Relaxed structures from a DFT study of these cases:
- N on Si's site with added H near the interface of pseudomorphic Si0.75Ge0.25 on Si(001)
- N on Si's site near the interface of pseudomorphic Si0.75Ge0.25 on Si(001)

They can include metastable forms and reference structures, such as a clean host or a free molecule. Learned potentials proposed many of the starting structures, and made any amorphous part.

A periodic cell (Ge30HNSi209, charge -1, net moment 1 μB), relaxed in r2SCAN:
241
Lattice="12.174 0 0 0 12.174 0 0 0 32.9198" pbc="T T T"
Si 7.912 0.609 0.691
Si 11.561 1.865 0.698
Si 3.034 3.043 0.715
Si 6.677 4.298 0.694
Ge 10.341 5.487 0.72
Si 1.826 6.694 0.716
Si 5.466 7.936 0.712
Ge 9.118 9.145 0.719
Ge 0.626 10.318 0.696
Si 4.265 11.576 0.718
Ge 0.008 0.038 2.094
Si 3.654 1.229 2.085
Ge 7.308 2.457 2.087
Si 10.968 3.649 2.112
Si 2.403 4.863 2.071
Si 6.101 6.121 2.063
Si 9.746 7.323 2.128
Si 1.225 8.492 2.117
Si 4.848 9.752 2.094
Si 8.467 10.991 2.093
Ge 4.242 5.52 3.449
Si 7.904 6.732 3.447
Si 1.856 0.633 3.474
Si 5.463 1.822 3.465
Si 9.159 3.053 3.48
Si 0.598 4.299 3.474
Si 11.572 7.916 3.488
Si 3.03 9.159 3.478
Si 6.66 10.376 3.465
Ge 10.298 11.59 3.504
Si 6.08 0.03 4.843
Si 7.282 8.544 4.796
Si 10.962 9.734 4.84
Si 2.453 11.001 4.836
Si 9.716 1.271 4.897
Ge 1.202 2.456 4.881
Ge 4.863 3.65 4.885
Ge 8.527 4.9 4.861
Si -0.001 6.104 4.873
Si 3.603 7.345 4.854
Si 7.879 0.68 6.223
Si 1.815 6.725 6.247
Ge 5.47 7.919 6.219
Ge 9.115 9.117 6.209
Ge 0.601 10.408 6.239
Si 4.25 11.653 6.206
Si 11.524 1.854 6.285
Si 3.022 3.081 6.293
Si 6.699 4.284 6.271
Si 10.373 5.492 6.265
Si 3.645 1.259 7.632
Si 7.292 2.473 7.631
Si 2.418 4.91 7.635
Si 6.072 6.084 7.636
Si 9.699 7.282 7.618
Si 1.201 8.552 7.605
Ge 4.874 9.831 7.607
Ge 8.531 11.025 7.615
Si 12.151 0.063 7.674
Si 10.946 3.676 7.656
Si 1.822 0.671 9.007
Si 5.464 1.897 8.993
Si 9.11 3.063 9.015
Si 0.603 4.299 9.014
Si 4.25 5.485 8.997
Si 7.893 6.68 8.992
Ge 11.523 7.968 8.991
Ge 3.001 9.223 9.022
Si 6.705 10.42 8.999
Si 10.34 11.625 9.059
Ge 6.107 0.079 10.399
Si 9.682 1.26 10.422
Si 1.243 2.485 10.381
Si 4.852 3.685 10.397
Si 8.47 4.868 10.379
Si 12.155 6.127 10.357
Ge 3.643 7.326 10.392
Ge 7.32 8.57 10.351
Si 10.934 9.801 10.424
Si 2.389 11.065 10.429
Ge 10.312 5.534 11.749
Si 1.756 6.755 11.733
Si 5.494 7.976 11.741
Ge 11.574 1.828 11.759
Si 3.032 3.11 11.784
Si 6.663 4.298 11.78
Si 9.122 9.191 11.796
Si 0.593 10.389 11.776
Ge 4.238 11.699 11.843
Si 7.885 0.693 11.867
Si 2.373 4.961 13.067
Si 6.089 6.176 13.078
Si 1.212 8.565 13.12
Ge 10.964 3.683 13.196
Si 9.671 7.349 13.158
Ge 4.868 9.769 13.185
Si 8.515 11.003 13.174
Si 0 12.168 13.175
Si 3.628 1.374 13.276
Si 7.245 2.533 13.251
Si 4.183 5.698 14.324
Si 1.818 0.604 14.531
Si 0.672 4.279 14.523
Si 7.867 6.688 14.53
Ge 11.54 7.947 14.511
Si 2.995 9.164 14.535
Si 10.355 11.564 14.529
Si 9.106 3.081 14.552
Si 6.727 10.361 14.562
Ge 5.449 1.939 14.844
H 4.564 4.522 15.125
Ge 9.785 1.238 15.926
Ge 1.421 2.486 15.928
Si 8.332 4.81 15.913
Ge 12.127 6.05 15.928
Si 3.606 7.35 15.87
Si 7.294 8.508 15.909
Si 10.943 9.767 15.927
Si 2.437 10.973 15.906
Si 6.123 12.121 15.991
N 5.073 3.095 16.45
Si 3.461 2.971 17.232
Si 6.445 3.977 17.207
Si 5.459 7.854 17.245
Si 7.952 0.557 17.334
Si 11.68 1.845 17.299
Si 10.223 5.403 17.275
Si 1.849 6.655 17.277
Si 9.13 9.092 17.274
Si 0.622 10.334 17.272
Si 4.276 11.495 17.302
Si 6.03 5.949 18.537
Si 10.971 3.629 18.641
Si 2.566 4.794 18.553
Si 9.728 7.256 18.627
Si 1.23 8.486 18.628
Si 4.875 9.661 18.645
Si 0.027 12.153 18.645
Si 3.699 1.141 18.677
Si 7.33 2.372 18.679
Si 8.541 10.895 18.665
Si 0.686 4.218 19.925
Si 7.877 6.602 19.927
Si 1.846 0.572 20.012
Si 5.512 1.756 20.041
Si 9.162 3.001 20.013
Si 4.274 5.453 20.014
Si 11.573 7.866 19.979
Si 3.045 9.089 20.009
Si 6.699 10.291 20.005
Si 10.373 11.526 20.003
Si 1.234 2.411 21.346
Si 8.531 4.832 21.346
Si 0.047 6.037 21.318
Si 7.297 8.438 21.327
Si 9.755 1.171 21.37
Si 4.886 3.612 21.362
Si 3.659 7.272 21.373
Si 10.974 9.691 21.353
Si 2.449 10.918 21.37
Si 6.107 12.109 21.391
Si 7.933 0.562 22.735
Si 11.583 1.799 22.715
Si 3.055 3.016 22.72
Si 6.712 4.225 22.721
Si 10.377 5.443 22.685
Si 1.834 6.663 22.722
Si 5.487 7.877 22.725
Si 9.132 9.074 22.692
Si 0.618 10.31 22.724
Si 4.27 11.525 22.738
Si 3.659 1.189 24.084
Si 7.316 2.399 24.083
Si 10.965 3.625 24.072
Si 2.443 4.839 24.083
Si 6.099 6.051 24.083
Si 9.761 7.264 24.063
Si 1.226 8.489 24.086
Si 4.882 9.701 24.092
Si 8.535 10.902 24.076
Si 0.011 12.145 24.078
Si 1.832 0.586 25.445
Si 5.486 1.802 25.443
Si 9.141 3.019 25.44
Si 0.613 4.239 25.441
Si 4.269 5.453 25.444
Si 7.931 6.667 25.434
Si 11.571 7.888 25.442
Si 3.051 9.103 25.447
Si 6.707 10.319 25.447
Si 10.357 11.535 25.438
Si 9.745 1.193 26.802
Si 1.221 2.416 26.805
Si 4.875 3.629 26.805
Si 8.528 4.844 26.804
Si 0.004 6.065 26.806
Si 3.659 7.28 26.806
Si 7.319 8.493 26.802
Si 10.966 9.716 26.806
Si 2.443 10.936 26.805
Si 6.094 12.15 26.805
Si 7.915 0.596 28.166
Si 11.568 1.814 28.168
Si 3.048 3.032 28.167
Si 6.698 4.245 28.167
Si 10.349 5.461 28.167
Si 1.831 6.683 28.167
Si 5.487 7.894 28.161
Si 9.137 9.119 28.168
Si 0.616 10.335 28.166
Si 4.265 11.552 28.169
Si 3.655 1.209 29.532
Si 7.303 2.421 29.532
Si 10.958 3.641 29.536
Si 2.439 4.861 29.529
Si 6.083 6.072 29.529
Si 9.738 7.29 29.526
Si 1.225 8.513 29.53
Si 4.878 9.723 29.521
Si 8.525 10.949 29.531
Si 0.007 12.164 29.528
Si 1.828 0.607 30.895
Si 5.475 1.826 30.902
Si 9.125 3.039 30.895
Si 0.615 4.261 30.893
Si 4.257 5.478 30.9
Si 7.904 6.695 30.886
Si 11.565 7.906 30.88
Si 3.055 9.123 30.89
Si 6.693 10.348 30.889
Si 10.352 11.572 30.888
Si 8.495 4.868 32.242
Si 0.019 6.097 32.249
Si 7.275 8.516 32.246
Si 10.953 9.735 32.224
Si 2.472 10.96 32.242
Si 9.743 1.22 32.262
Si 1.219 2.438 32.258
Si 4.857 3.654 32.267
Si 3.649 7.304 32.271
Si 6.085 12.172 32.261

A periodic cell (Ge30HNSi209, charge -2), relaxed in r2SCAN:
241
Lattice="12.174 0 0 0 12.174 0 0 0 32.9198" pbc="T T T"
Si 7.912 0.61 0.69
Si 11.561 1.867 0.697
Si 3.034 3.044 0.715
Si 6.676 4.299 0.693
Ge 10.341 5.488 0.72
Si 1.825 6.695 0.716
Si 5.466 7.937 0.712
Ge 9.117 9.146 0.718
Ge 0.625 10.319 0.696
Si 4.264 11.577 0.719
Ge 0.007 0.039 2.094
Si 3.653 1.23 2.085
Ge 7.307 2.457 2.086
Si 10.968 3.65 2.112
Si 2.402 4.863 2.07
Si 6.101 6.121 2.062
Si 9.744 7.324 2.129
Si 1.224 8.492 2.118
Si 4.848 9.752 2.093
Si 8.466 10.992 2.094
Ge 4.242 5.52 3.448
Si 7.902 6.732 3.447
Si 1.856 0.633 3.474
Si 5.463 1.822 3.464
Si 9.159 3.053 3.48
Si 0.598 4.299 3.473
Si 11.571 7.916 3.489
Si 3.03 9.159 3.478
Si 6.66 10.376 3.465
Ge 10.298 11.59 3.505
Si 6.079 0.03 4.842
Si 7.282 8.543 4.796
Si 10.962 9.733 4.84
Si 2.454 11 4.834
Si 9.716 1.271 4.897
Ge 1.201 2.456 4.88
Ge 4.862 3.649 4.884
Ge 8.525 4.899 4.861
Si 12.172 6.103 4.872
Si 3.602 7.344 4.854
Si 7.879 0.68 6.222
Si 1.814 6.724 6.246
Ge 5.469 7.918 6.22
Ge 9.116 9.116 6.21
Ge 0.603 10.407 6.237
Si 4.25 11.653 6.206
Si 11.524 1.854 6.285
Si 3.022 3.08 6.293
Si 6.698 4.284 6.272
Si 10.372 5.491 6.265
Si 3.645 1.258 7.632
Si 7.292 2.472 7.631
Si 2.418 4.909 7.634
Si 6.071 6.083 7.636
Si 9.698 7.28 7.62
Si 1.201 8.55 7.605
Ge 4.874 9.831 7.607
Ge 8.531 11.025 7.615
Si 12.152 0.062 7.673
Si 10.946 3.675 7.656
Si 1.822 0.671 9.006
Si 5.464 1.897 8.992
Si 9.11 3.063 9.015
Si 0.604 4.299 9.014
Si 4.249 5.484 8.997
Si 7.892 6.679 8.993
Ge 11.523 7.968 8.993
Ge 3 9.222 9.021
Si 6.705 10.42 8.999
Si 10.343 11.625 9.057
Ge 6.107 0.079 10.399
Si 9.684 1.258 10.418
Si 1.243 2.485 10.381
Si 4.851 3.685 10.397
Si 8.469 4.867 10.38
Si 12.156 6.125 10.358
Ge 3.643 7.325 10.393
Ge 7.319 8.571 10.351
Si 10.933 9.8 10.424
Si 2.388 11.066 10.428
Ge 10.312 5.534 11.749
Si 1.757 6.754 11.735
Si 5.494 7.976 11.741
Ge 11.574 1.828 11.758
Si 3.033 3.11 11.786
Si 6.663 4.298 11.782
Si 9.121 9.193 11.797
Si 0.593 10.39 11.776
Ge 4.237 11.7 11.845
Si 7.888 0.693 11.864
Si 2.374 4.96 13.07
Si 6.089 6.175 13.078
Si 1.212 8.566 13.12
Si 7.247 2.529 13.248
Ge 10.963 3.683 13.196
Si 9.67 7.35 13.158
Ge 4.868 9.769 13.185
Si 8.514 11.004 13.174
Si 0 12.169 13.175
Si 3.63 1.373 13.277
Si 4.182 5.705 14.326
Si 1.819 0.606 14.531
Si 0.672 4.279 14.523
Si 7.868 6.689 14.529
Ge 11.54 7.949 14.511
Si 2.994 9.168 14.535
Si 10.354 11.566 14.529
Si 9.104 3.082 14.551
Si 6.726 10.364 14.563
Ge 5.453 1.942 14.841
H 4.565 4.536 15.137
Ge 9.784 1.241 15.925
Ge 1.423 2.488 15.93
Si 8.329 4.811 15.913
Ge 12.128 6.051 15.928
Si 3.603 7.356 15.872
Si 7.294 8.51 15.908
Si 10.943 9.77 15.926
Si 2.436 10.976 15.907
Si 6.123 12.124 15.991
N 5.071 3.102 16.451
Si 3.462 2.979 17.235
Si 6.444 3.981 17.209
Si 5.458 7.859 17.246
Si 7.952 0.561 17.334
Si 11.681 1.849 17.299
Si 10.222 5.406 17.274
Si 1.848 6.659 17.279
Si 9.129 9.095 17.274
Si 0.621 10.337 17.273
Si 4.276 11.499 17.303
Si 6.03 5.952 18.536
Si 10.971 3.632 18.64
Si 2.564 4.797 18.555
Si 9.728 7.259 18.627
Si 1.23 8.489 18.629
Si 4.875 9.665 18.645
Si 0.027 12.156 18.644
Si 3.698 1.145 18.677
Si 7.33 2.375 18.678
Si 8.54 10.898 18.664
Si 0.684 4.223 19.927
Si 7.877 6.606 19.927
Si 1.846 0.576 20.011
Si 5.512 1.761 20.041
Si 9.162 3.005 20.012
Si 4.274 5.458 20.013
Si 11.572 7.87 19.979
Si 3.045 9.094 20.009
Si 6.7 10.295 20.005
Si 10.372 11.53 20.003
Si 1.234 2.414 21.346
Si 8.531 4.836 21.346
Si 0.045 6.041 21.32
Si 7.297 8.442 21.328
Si 9.754 1.175 21.369
Si 4.886 3.616 21.361
Si 3.658 7.276 21.374
Si 10.973 9.694 21.353
Si 2.448 10.922 21.371
Si 6.106 12.113 21.391
Si 7.932 0.567 22.735
Si 11.583 1.804 22.714
Si 3.055 3.02 22.719
Si 6.711 4.229 22.72
Si 10.376 5.448 22.687
Si 1.833 6.668 22.723
Si 5.486 7.881 22.725
Si 9.131 9.078 22.692
Si 0.617 10.315 22.724
Si 4.269 11.53 22.739
Si 3.658 1.193 24.084
Si 7.315 2.403 24.083
Si 10.965 3.629 24.072
Si 2.443 4.843 24.083
Si 6.098 6.055 24.082
Si 9.759 7.268 24.064
Si 1.225 8.492 24.086
Si 4.881 9.705 24.092
Si 8.534 10.905 24.076
Si 0.01 12.149 24.078
Si 1.832 0.591 25.445
Si 5.485 1.806 25.444
Si 9.14 3.023 25.44
Si 0.613 4.243 25.441
Si 4.269 5.457 25.443
Si 7.93 6.671 25.435
Si 11.57 7.892 25.442
Si 3.051 9.106 25.447
Si 6.707 10.323 25.447
Si 10.356 11.539 25.439
Si 9.744 1.196 26.801
Si 1.22 2.419 26.805
Si 4.875 3.632 26.805
Si 8.527 4.847 26.803
Si 0.004 6.068 26.806
Si 3.658 7.283 26.806
Si 7.318 8.496 26.803
Si 10.965 9.72 26.806
Si 2.442 10.939 26.805
Si 6.093 12.154 26.805
Si 7.915 0.599 28.166
Si 11.568 1.817 28.167
Si 3.047 3.035 28.167
Si 6.697 4.248 28.167
Si 10.349 5.464 28.166
Si 1.83 6.686 28.167
Si 5.486 7.898 28.162
Si 9.136 9.122 28.168
Si 0.616 10.338 28.166
Si 4.264 11.556 28.169
Si 3.654 1.212 29.532
Si 7.302 2.424 29.532
Si 10.957 3.643 29.536
Si 2.438 4.864 29.529
Si 6.082 6.074 29.529
Si 9.737 7.292 29.526
Si 1.224 8.516 29.53
Si 4.875 9.726 29.522
Si 8.524 10.952 29.531
Si 0.006 12.167 29.528
Si 1.828 0.61 30.895
Si 5.475 1.828 30.902
Si 9.124 3.041 30.895
Si 0.614 4.263 30.893
Si 4.256 5.48 30.9
Si 7.904 6.697 30.886
Si 11.564 7.908 30.88
Si 3.054 9.125 30.891
Si 6.692 10.35 30.889
Si 10.352 11.574 30.888
Si 8.494 4.869 32.242
Si 0.018 6.098 32.248
Si 7.274 8.517 32.245
Si 10.952 9.737 32.222
Si 2.471 10.962 32.243
Si 6.085 -0.001 32.26
Si 9.742 1.221 32.262
Si 1.219 2.439 32.257
Si 4.856 3.655 32.266
Si 3.648 7.306 32.271

A periodic cell (Ge30HNSi209, charge -2), relaxed in r2SCAN:
241
Lattice="12.174 0 0 0 12.174 0 0 0 32.9198" pbc="T T T"
Si 7.914 0.602 0.69
Si 11.562 1.856 0.692
Si 3.038 3.035 0.713
Si 6.679 4.289 0.692
Ge 10.345 5.478 0.716
Si 1.83 6.686 0.712
Si 5.471 7.927 0.708
Ge 9.121 9.137 0.715
Ge 0.629 10.312 0.694
Si 4.268 11.568 0.718
Ge 0.012 0.03 2.089
Si 3.659 1.219 2.083
Ge 7.309 2.447 2.085
Si 10.969 3.636 2.105
Si 2.407 4.852 2.065
Si 6.104 6.11 2.059
Si 9.749 7.311 2.121
Si 1.23 8.482 2.111
Si 4.857 9.74 2.086
Si 8.472 10.982 2.089
Ge 4.247 5.5 3.444
Si 7.909 6.714 3.439
Si 1.863 0.614 3.469
Si 5.469 1.803 3.465
Si 9.162 3.038 3.475
Si 0.601 4.275 3.46
Si 11.579 7.898 3.475
Si 3.042 9.137 3.466
Si 6.668 10.359 3.461
Ge 10.306 11.573 3.496
Si 6.088 0.009 4.842
Si 3.609 7.322 4.846
Si 7.29 8.523 4.788
Si 10.972 9.714 4.826
Si 2.469 10.976 4.819
Si 9.721 1.252 4.888
Ge 1.209 2.437 4.872
Ge 4.868 3.63 4.883
Ge 8.529 4.883 4.856
Si 0 6.078 4.851
Si 7.892 0.653 6.22
Si 1.815 6.682 6.223
Ge 5.479 7.889 6.207
Ge 9.13 9.092 6.196
Ge 0.624 10.367 6.214
Si 4.258 11.621 6.2
Si 11.533 1.827 6.27
Si 3.029 3.053 6.289
Si 6.705 4.259 6.269
Si 10.381 5.471 6.251
Si 0.005 0.023 7.634
Si 3.654 1.227 7.624
Si 7.303 2.444 7.625
Si 10.956 3.655 7.636
Si 2.425 4.883 7.627
Si 6.079 6.06 7.631
Si 9.712 7.261 7.61
Si 1.2 8.498 7.578
Ge 4.88 9.793 7.596
Ge 8.546 10.991 7.605
Si 1.827 0.634 8.991
Si 5.474 1.859 8.984
Si 9.129 3.036 8.998
Si 0.606 4.272 9.002
Si 4.258 5.454 8.992
Si 7.907 6.658 8.979
Ge 11.537 7.932 8.995
Ge 2.998 9.144 8.985
Si 6.716 10.376 8.983
Si 10.388 11.575 9.018
Ge 6.114 0.026 10.377
Si 9.742 1.208 10.355
Si 1.247 2.459 10.363
Si 4.862 3.653 10.383
Si 8.486 4.847 10.359
Si 0.003 6.093 10.366
Ge 3.655 7.284 10.405
Ge 7.317 8.533 10.358
Si 10.948 9.769 10.428
Si 2.374 10.981 10.364
Si 6.69 4.257 11.748
Ge 10.323 5.504 11.747
Si 7.963 0.627 11.765
Ge 11.582 1.809 11.754
Si 3.038 3.061 11.755
Si 1.782 6.69 11.76
Si 5.511 7.898 11.768
Si 9.127 9.158 11.795
Si 0.611 10.357 11.782
Ge 4.209 11.58 11.755
Si 3.663 1.252 13.13
Si 7.302 2.424 13.098
Si 2.441 4.905 13.103
Si 6.061 6.081 13.109
Si 1.236 8.526 13.127
Ge 10.954 3.66 13.211
Si 9.67 7.318 13.159
Ge 4.878 9.719 13.178
Si 8.524 10.981 13.159
Si 0.032 12.162 13.18
Si 4.26 5.449 14.427
Si 1.878 0.615 14.51
Ge 5.454 1.977 14.523
Si 9.052 3.063 14.528
Si 0.683 4.266 14.521
Si 7.852 6.665 14.525
Ge 11.541 7.937 14.508
Si 10.363 11.568 14.517
Si 3.022 9.104 14.56
Si 6.717 10.384 14.563
Si 3.642 7.239 15.841
Si 6.089 0.06 15.872
Ge 9.779 1.252 15.914
Ge 1.461 2.5 15.947
H 4.713 4.114 15.929
Si 8.283 4.796 15.931
Ge 12.123 6.042 15.931
Si 7.287 8.513 15.886
Si 10.944 9.772 15.917
Si 2.451 10.966 15.886
N 4.883 3.638 16.859
Si 5.449 7.887 17.242
Si 7.902 0.603 17.283
Si 11.682 1.872 17.284
Si 10.194 5.416 17.266
Si 1.842 6.678 17.279
Si 9.114 9.12 17.26
Si 0.622 10.363 17.259
Si 4.289 11.568 17.253
Si 6.461 4.16 17.432
Si 3.325 3.109 17.464
Si 0.017 0.009 18.635
Si 10.947 3.651 18.642
Si 9.722 7.29 18.624
Si 1.228 8.521 18.618
Si 4.869 9.726 18.609
Si 8.513 10.946 18.631
Si 3.69 1.167 18.697
Si 7.309 2.389 18.698
Si 2.436 4.891 18.698
Si 6.073 6.109 18.676
Si 1.828 0.603 20.02
Si 9.142 3.028 20.021
Si 0.59 4.274 20.013
Si 7.913 6.705 20.015
Si 11.566 7.905 19.974
Si 3.046 9.135 19.993
Si 6.689 10.332 19.994
Si 10.35 11.563 19.985
Si 5.497 1.782 20.068
Si 4.256 5.512 20.052
Si 10.958 9.732 21.344
Si 9.746 1.2 21.374
Si 1.212 2.439 21.365
Si 4.871 3.651 21.377
Si 8.523 4.868 21.365
Si 12.166 6.098 21.37
Si 3.646 7.331 21.395
Si 7.304 8.524 21.376
Si 2.437 10.948 21.373
Si 6.099 12.134 21.404
Si 7.926 0.591 22.743
Si 11.568 1.819 22.73
Si 3.04 3.046 22.728
Si 6.7 4.257 22.731
Si 10.344 5.482 22.729
Si 1.817 6.705 22.736
Si 5.48 7.923 22.742
Si 9.137 9.134 22.724
Si 0.604 10.339 22.721
Si 4.258 11.55 22.744
Si 3.65 1.216 24.087
Si 7.309 2.428 24.088
Si 10.956 3.651 24.087
Si 2.43 4.872 24.088
Si 6.088 6.086 24.089
Si 9.737 7.306 24.09
Si 1.209 8.524 24.099
Si 4.87 9.736 24.11
Si 8.535 10.948 24.105
Si 0.002 12.167 24.089
Si 5.479 1.823 25.446
Si 4.26 5.477 25.447
Si 1.827 0.607 25.451
Si 9.132 3.041 25.451
Si 0.607 4.261 25.451
Si 7.913 6.696 25.452
Si 11.559 7.913 25.458
Si 3.039 9.128 25.459
Si 6.701 10.347 25.46
Si 10.357 11.564 25.462
Si 6.088 0.001 26.814
Si 9.743 1.218 26.816
Si 1.217 2.435 26.81
Si 4.869 3.65 26.806
Si 8.52 4.866 26.81
Si 12.171 6.085 26.814
Si 3.65 7.3 26.811
Si 7.306 8.518 26.816
Si 10.959 9.738 26.821
Si 2.436 10.958 26.815
Si 7.912 0.61 28.173
Si 11.568 1.83 28.176
Si 3.046 3.044 28.169
Si 6.692 4.258 28.17
Si 10.344 5.473 28.172
Si 1.826 6.695 28.172
Si 5.477 7.909 28.169
Si 9.13 9.132 28.177
Si 0.613 10.349 28.175
Si 4.261 11.567 28.175
Si 0.005 0.003 29.534
Si 3.652 1.222 29.536
Si 7.299 2.433 29.535
Si 10.956 3.654 29.542
Si 2.436 4.871 29.53
Si 6.079 6.083 29.531
Si 9.735 7.3 29.53
Si 1.222 8.524 29.535
Si 4.872 9.735 29.527
Si 8.52 10.96 29.536
Si 1.829 0.611 30.898
Si 5.474 1.829 30.903
Si 9.124 3.042 30.896
Si 0.616 4.265 30.895
Si 4.255 5.48 30.9
Si 7.903 6.697 30.886
Si 11.564 7.909 30.882
Si 3.054 9.126 30.894
Si 6.691 10.351 30.892
Si 10.351 11.574 30.89
Si 8.495 4.868 32.242
Si 0.02 6.098 32.248
Si 7.276 8.515 32.243
Si 10.953 9.736 32.224
Si 2.472 10.962 32.243
Si 9.741 1.219 32.261
Si 1.22 2.439 32.257
Si 4.856 3.654 32.266
Si 3.65 7.304 32.27
Si 6.085 12.173 32.261
